First-principles data

formula & symmetry & theory & result \\
\hline
Ti₂W₃N₅ & Cm, #8 & r²SCAN & shear modulus 245 GPa; Young's modulus 600 GPa \\
Li₃Sr₃MgGa₅Al₈N₁₆ & P1, #1 & r²SCAN & volume 11.9 Å³/atom \\